Simulation summary

We ran transition-state theory on ωB97M-V//r²SCAN+rVV10 on the reaction CH3* + H* → CH2* + H2(g) (elimination from an adsorbed fragment; the group's H leaves with the other site's H, and its C atom bonds to that site) at an atom of a step's edge and a top atom bonded to it (C-CH3 and Si-H) on otherwise H-covered 4H-SiC(0001) with bilayer steps (2.62 nm² cell) (remark: not checked against measurements) and found that its common logarithm of the reaction rate constant over the barrier (s⁻¹) at T = 1100 °C is -0.2, its common logarithm of the reaction rate constant over the barrier (s⁻¹) at T = 1350 °C is 1.9 and its common logarithm of the reaction rate constant over the barrier (s⁻¹) at T = 1600 °C is 3.4.

We ran r²SCAN with semicore states on an O atom (bonded to 1 Ga and 3 Zn at 1.88 to 2.15 Å) in amorphous oxide with a metal composition of In:Ga:Zn = 1:1:2 (sample 4, generated by quenching, no defect introduced) (remark: such values missed their lab check; a learned potential made the glass) and found that its ¹⁷O quadrupole coupling constant (C_Q) is 2.61 MHz.

When a surface Ru atom (bonded to 9 Ru, and to C of the adsorbate; level with the adsorbate-free surface's top heavy atom; one of 3 alike) beside the adsorbed product of the step Pt(MeCp)Me3 → C9H15Pt* + H* (Pt(MeCp)Me3 dissociates at a C-H bond of the ring's methyl) on clean Ru(0001) (adsorbate coverage of 0.99 per nm²) is calculated with r²SCAN on r²SCAN+rVV10 geometries (remark: the product may have lower forms), the ground-state partial charge on Ru from Bader analysis is 0.09 e and the Bader charge on Ru in the core-hole state, including the charge of the hole is -0.21 e.

When the gas-phase dissociative ionization e⁻ + Ni(CO)3(NMe3) → Ni(CO)3⁺ + NMe3 + 2 e⁻ is calculated with ωB97M-V//ωB97X-D3(BJ) (remark: not checked against measurements; far from the other functionals; the double hybrid and the other functionals disagree), the 0 K thermochemical limit for the reaction is 8.25 eV.

We ran r2SCAN meta-GGA on amorphous Si4O5N2 with one added Y atom (total cell charge +1, mean over cells of the lowest-energy site) (remark: a learned potential made the glass) and found that its Bader charge on the Y atom is 2.28 e and its total spin magnetic moment is 0 μB.

When Ge2H6 adsorbed on dried amorphous SiO2, with strained, exposed Si and 1.4 free OH per nm² (1.45 nm² cell) is calculated with transition-state theory on ωB97M-V//r²SCAN+rVV10 (remark: not checked against measurements; one patch of a glass that a learned potential made; the slab has a lower form), the Arrhenius Ea for molecular desorption at 250 °C is 0.48 eV, the log10 of the rate constant for non-dissociative desorption in s⁻¹ at 150 °C is 10.2, the log10 of the rate constant for non-dissociative desorption in s⁻¹ at 250 °C is 11.3, the log10 of the rate constant for non-dissociative desorption in s⁻¹ at 350 °C is 12.1 and the log10 of the rate constant for non-dissociative desorption in s⁻¹ at 450 °C is 12.6.

When the gas-phase dissociation AlH2(SH)⁺ → AlH(SH) + H⁺ is calculated with ωB97M-V//ωB97X-D3(BJ) (remark: not checked against measurements), the dissociation energy at 0 K is 7.36 eV.

When the gas-phase reaction cod → cyclo[CCH2CH2CHCHCH2CH2CH] + H (cod: 1,5-cyclooctadiene) is calculated with CCSD(T)//PBE0-D3(BJ) (remark: not checked against measurements), the ΔrH(298 K) is 436.6 kJ/mol.

When an individual O2 molecule on an unsupported graphene monolayer containing a single-ring six-vacancy cluster with 6 N_C substitutions on its rim is calculated with rev-vdW-DF2 on r²SCAN+rVV10 geometries (remark: r2SCAN+rVV10 missed its lab check on the few such cases measured; partly strain, at r2SCAN+rVV10's lattice constant), the energy of the penetration transition state with respect to the free gas is 0.138 eV and the Ea for membrane permeation (from the physisorbed state) is 0.276 eV.

When the point defect Mg_i in cubic scandium(III) oxide [#206] is calculated with HSE06 hybrid DFT (remark: a lower state may be missing; the carriers may be the host's own; this method missed its lab check on levels), the emission FWHM at 300 K for hole capture in charge state +1 is 0.66 eV.

When a surface Si atom (bonded to 3 Si, and to N of the adsorbate; 0.4 Å below the adsorbate-free surface's top heavy atom; one of 2 alike) beside intact adsorbed SiH2(NMe2)2 on Si(100)-p(2×2) (clean, buckled dimers) (adsorbate coverage of 0.85 per nm²) is calculated with r²SCAN+rVV10 (remark: partly dissociated, with a bond stretched by over 18%), the length of the shortest silicon–silicon bond is 2.34 Å, the Si-Si bond length (max) is 2.38 Å and the Si–N bond length to the adsorbate is 1.87 Å.

When an ordered alloy formed by replacing 1 out of every 8 Ge atoms with Sn in germanium [#227] (neutral Ge7Sn supercell, space group P-43m, uniaxial tension along [111], all other stress components relaxed) is calculated with r2SCAN meta-GGA (remark: not checked against measurements; earlier instabilities weren't tested), the ideal tensile strength (first maximum of the true stress) is 12.9 GPa, the engineering strain at the peak of the tensile stress–strain curve is 17.5 % and the solute-induced relative change in the host's ideal strength in tension is -11.1 %.

When interstitial W in alpha-Al2O3 [R-3c] (in its lowest form at each charge) is calculated with HSE06 hybrid DFT (remark: not checked against measurements), the relaxation volume in charge state +1 with the Fermi level at the valence band maximum is 19.9 Å³ and the relaxation volume ΔV_rel of the +1 charge state, Fermi energy at the conduction band edge is 28.1 Å³.

When the reaction O-H* + AlMe3 → O-AlMe2* + CH4 (first ligand exchange) on amorphous Ta2O5 with 4.7×10¹⁴ OH/cm² (cell cross-section 1.27 nm² parallel to the surface) is calculated with transition-state theory on ωB97M-V//r²SCAN+rVV10 (remark: r2SCAN+rVV10 missed its lab check on barriers; one patch of a glass that a learned potential made), the log10(k/s⁻¹) from the adsorbed state at 100 °C is 7.6, the log10(k/s⁻¹) from the adsorbed state at 200 °C is 8.6, the log10(k/s⁻¹) from the adsorbed state at 300 °C is 9.2 and the log10(k/s⁻¹) from the adsorbed state at 400 °C is 9.6.

We ran optB88-vdW//r²SCAN+rVV10 on the reaction O-H* + HfCp2Me2 → O-Hf(C5H5)2Me* + CH4 (HfCp2Me2 = bis(cyclopentadienyl)dimethylhafnium) at a full inhibitor layer of trimethoxy(propyl)silane (bound by Si(nPr)(OMe)3 + H* → SiC5H13O2* + CH4O; 2.5 per nm²) on amorphous HfO2 with 6.7 OH per nm² (1.19 nm² cell) (remark: not checked against measurements; from a constrained structure, not a true saddle; one patch of a glass that a learned potential made) and found that its apparent activation energy relative to the separated reactants is 3.04 eV, its reaction barrier from the adsorbed state is 3.93 eV and its change in transition-state energy on inhibition, inhibited minus uninhibited, most favourable site on each surface is 3.50 eV.

We ran HISS on V_O near the a-SiO2/a-InGaZnO4 interface, model 2 (1.8 Å into the amorphous SiO2 from interface 1, total charge 0, reaction: Si-Si + H2 → Si-H + H-Si) (remark: one path at one site in one model; may include a change elsewhere in the stack; not checked against measurements) and found that its forward activation energy is 1.71 eV, its reverse activation energy is 3.82 eV and its ΔE = E_final − E_initial is -2.11 eV.

When a vacancy of In in zinc-blende InP [F-43m] (charge -2, spin 1/2, about C3v symmetry, nucleus: In with 4 P at 2.51 to 2.59 Å, 4.9 Å from the atom with the most spin, mean of 6 alike) is calculated with HSE06 hybrid DFT, the Voronoi spin population of the atom is 0.000 electrons.

We ran r²SCAN-D4/SMD//B3LYP-D4 on the aqueous SiH(SiH3)2-H + OH⁻ reaction (Si-H cleavage, Si cluster model) (extra explicit waters: 2, etchant: 1 M, mechanism: associative) (remark: this method missed its lab check; no saddle was found, so a constrained structure stands in for it) and found that its Gibbs free energy of TS2 (Si–H bond cleavage) relative to the separated reactants at 25 °C is 58.2 kJ/mol.

When indium-doped ZrO2, monoclinic P21/c polymorph, 12.5% cation-site substitution, 3.12% of O sites vacant as compensation (fully relaxed, single Zr28In4O62 SQS) is calculated with DFT (PBEsol), the ⟨ε^S⟩, static relative permittivity is 19.6, the smallest principal static relative permittivity, strain-clamped is 17.0, the intermediate principal static dielectric constant (strain-clamped) is 20.0 and the highest principal component of the static clamped-strain permittivity is 21.9.

We ran r2SCAN meta-GGA on polar orthorhombic (Pca21) HfO2 with Sn on 6.25% of the cation sites ((111) film at 0% biaxial strain, one quasi-random Hf30Sn2O64 cell, single domain, axis 1 the long one and 3 along the polarization as counted from fluorite) (remark: not checked against measurements) and found that its substrate-clamped piezoelectric constant d33,f in the out-of-plane direction is -2.50 pm/V.

We ran optB88-vdW//rev-vdW-DF2 on the reaction CH2C(O)CHC* → CHC(O)CHC* + H* on Mo(110) (remark: not checked against measurements) and found that its reaction energy with each species adsorbed separately is 0.05 eV.

We ran LAK on r²SCAN geometries on an In atom (neighbours O at 2.09, 2.11, 2.14, 2.14 and 2.29 Å; nearest metal Ga at 3.08 Å; 3.02 Å from the defect) at an O vacancy (charge +1; the missing O was bonded to 1 Ga and 2 Zn; nearest metals Ga at 1.8 Å, Zn at 2.6 Å, Zn at 2.8 Å, In at 3.0 Å and Ga at 3.7 Å) in reduced-density amorphous InGaZnO4 (ρ = 4.75 g cm⁻³) (remark: a learned potential made the glass; this form is never the stable one in HSE06) and found that its s-channel spin population in the atom's projector augmented-wave sphere is -0.001 electrons, its l = 1 projected spin population in the atom's PAW augmentation sphere is -0.003 electrons and its net spin of d character in the atom's projector augmented-wave sphere is 0.001 electrons.

We ran r²SCAN on r²SCAN+rVV10 geometries on a C atom (bonded to H and 2 C; one of 2 alike) of gaseous bis(acetylacetonato)nickel (Ni(acac)2) (isolated gas-phase molecule) and found that its ground-state partial charge on C from Bader analysis is 0.02 e and its Bader charge on C in the core-hole state, including the charge of the hole is -1.27 e.

We ran LC-ωPBE-D3(BJ)/SMD//B3LYP-D4 with no outer waters on ligand substitution in water ([Au(H2O)2]⁺ + C3H4N2 ⇄ [Au(C3H4N2)(H2O)]⁺ + H2O) (ligand, in any protonation state: pyrazole) (remark: the same calculation in ωB97M-V/SMD missed its lab check; the method's mean absolute error on like measurements is 8.8 log units) and found that its log10 K_assoc at T = 25 °C is 12.2.

When Ge–O bond cleavage in GeCl3-OGeH3 (a cluster model of GeO2) by H2O2 in aqueous solution with the reagent's O–O bond left intact (extra explicit waters: 3, etchant: 1 M, mechanism: associative) is calculated with ωB97M-V/SMD//B3LYP-D4 (remark: this method missed its lab check), the electronic energy change on forming the reactant complex from the isolated reactants is -26.8 kJ/mol, the ΔE‡_el (separated reactants → TS1, Ge-O bond formation) is -19.0 kJ/mol, the electronic energy of the first intermediate (adduct) relative to the separated reactants is -37.3 kJ/mol, the electronic energy of TS2 (H transfer) relative to the separated reactants is -15.7 kJ/mol, the INT2 (adduct) electronic energy relative to infinitely separated reactants is -30.2 kJ/mol and the ΔE(TS3, H transfer) relative to isolated reactants is -17.9 kJ/mol.

When gaseous HfH2Cl2 (name: dichlorodihydridohafnium) is calculated with CCSD(T)//ωB97X-D3(BJ) (remark: not checked against measurements), the vertical ionization energy is 11.26 eV, the AIE (cation rearranges) is 9.14 eV, the electron affinity at the fixed neutral geometry is 0.62 eV, the adiabatic electron affinity (EA_a) is 0.86 eV and the vertical detachment energy of the anion is 1.40 eV.

We ran rev-vdW-DF2 on the reaction CH3O* → HCHO* + H* on Mo/Si-terminated tetragonal MoSi2(110) and found that its dTS(C-H), breaking bond is 1.66 Å, its magnitude of the TS imaginary frequency with the slab atoms held fixed is 670 cm^-1, its q_ads(TS), net Bader charge is -1.23 e and its ΔE_ZPE‡ for the forward reaction is -0.14 eV.

When the aqueous Si(SiH3)3-H + H2F3⁻ reaction (Si-H cleavage, Si cluster model) (extra explicit waters: 3, etchant: 1 M, mechanism: associative) is calculated with PBE0-D3(BJ)/SMD//B3LYP-D4 (remark: this method missed its lab check), the ΔG‡ at 25 °C (maximum rise in G from the reactants or any prior minimum) is 81.5 kJ/mol and the log10 of the Eyring rate constant per bond (s⁻¹) at 25 °C and 1 M etchant is -1.5.

We ran RPBE on r²SCAN+rVV10 geometries on a ferroelectric Pca2_1 Hf0.5Zr0.5O2(001) film sandwiched between Ti-terminated TiN(111) electrodes under short-circuit conditions (8 cation planes thick, ordered alloy, rock-salt TiN strained to fit the film, abrupt single-domain model, polarization counted from cubic fluorite, with 1/6 O removed for each outermost cation at its top interface, polarized toward the top interface) (remark: the same calculation in HSE06 missed its lab check; a band edge is near the Fermi level in r2SCAN+rVV10, so carriers may spill into the film) and found that its electron barrier Φe at the interface with negative bound polarization charge is 0.74 eV, its electron injection barrier at the electrode to which the polarization points is 0.25 eV, its hole Schottky barrier height with polarization pointing away from the interface is 3.39 eV and its hole injection barrier at the electrode to which the polarization points is 3.88 eV.

We ran PBEsol ΔSCF on r²SCAN+rVV10 geometries on a surface Ta atom (bonded to H and 10 Ta, and to Cl of the adsorbate; 0.1 Å above the adsorbate-free surface's top heavy atom) beside reacted HCl (split into Cl (on Ta) and H (on Ta)) on clean Ta(110) (adsorbate coverage of 0.81 per nm²) (remark: other products may be lower) and found that its Fermi-referenced Ta 4f7/2 XPS binding energy calibrated to a single measured peak is 22.15 eV and its ΔEB(Ta 4f7/2) relative to the substrate line is 0.59 eV.

When a single Cu adatom on W(110) with 0.25 ML Ag substituted into the top layer is calculated with r²SCAN+rVV10 (remark: this method missed its lab check on metal adatoms; the added element's arrangement is assumed), the adatom adsorption energy E_ads (gas-phase atom as zero, negative if bound) is -4.016 eV.

We ran HSE06 hybrid DFT on NiAs-type RhBi (r2SCAN lattice parameters and atomic positions) (remark: the lattice has imaginary phonons at 295 K in one or more functionals) and found that its areal ballistic conductance for transport normal to the (0001) plane is 0.679 ×10¹⁵ S/m², its areal ballistic conductance for transport normal to the (10-10) plane is 0.850 ×10¹⁵ S/m², its areal ballistic conductance for transport normal to the (11-20) plane is 0.834 ×10¹⁵ S/m² and its areal ballistic conductance for transport normal to the (10-11) plane is 0.774 ×10¹⁵ S/m².